crystal; symmetry; method; bulk modulus B_0 [GPa]
Ta2AgCo3Ni2; Cmmm; MACE-MPA-0 (machine-learned potential); 218